Calculated properties

r2SCAN+rVV10//rev-vdW-DF2 gives CoCl$_{2}$ on Co/Si-terminated CoSi$_{2}$(110) (remark: the same calculation in rev-vdW-DF2 missed its lab check on binding energies) a harmonic-oscillator adsorption free energy at 10 Pa, 200 °C of -1.56 eV, a harmonic-oscillator adsorption free energy at 10 Pa, 300 °C of -1.28 eV and a harmonic-oscillator adsorption free energy at 10 Pa, 400 °C of -1.00 eV. r²SCAN gives the tetragonal P42/nmc phase of ZrO$_{2}$ with Y (12.5% of cation sites) and Ce (6.25% of cation sites), charge-balanced by vacancies on 3.12% of the O sublattice (no applied stress, one SQS realization with cell contents Zr$_{26}$Y$_{4}$Ce$_{2}$O$_{62}$) (remark: the same calculation in r2SCAN+rVV10 missed its lab check; the tetragonal cell is distorted, and is tetragonal only on average) an average clamped static dielectric constant of 37.3, a lowest principal static κ at fixed strain of 26.7, an intermediate principal value of the clamped static dielectric tensor of 35.3 and a maximum principal value of the clamped static dielectric tensor (constant strain) of 50.0. RPBE + a Boltzmann size-effect model predicts that Ni$_{2}$LaSi (R$\bar{3}$m) (single-crystalline, specularity parameter p = 0, average over crystal orientations) (remark: not checked against measurements; its bulk resistivity comes from a calculation that missed its lab check) has a resistivity of a 5 nm wide square wire at 295 K of 57.8 micro-ohm cm, a resistivity of a 10 nm wide square wire at 295 K of 41.5 micro-ohm cm, a resistivity of a 20 nm wide square wire at 295 K of 33.5 micro-ohm cm and a resistivity of a 50 nm wide square wire at 295 K of 28.9 micro-ohm cm. r2SCAN+rVV10//rev-vdW-DF2 predicts that the dissociation step *RhCl(PF₃)₂ → *RhCl(PF₃) + *PF₃ on Cl/Rh(111) with 2.5 Cl atoms per nm² already on the surface (supercell area of 1.57 nm²) (remark: the same calculation in rev-vdW-DF2 missed its lab check on clean surfaces' barriers; no saddle, as the path falls straight to the products; the slab's lower magnetic state isn't used; the top lies below the separated reactants or products) has an E$_{max}$(proposed path) − E(gas-phase reactant) of -3.80 eV.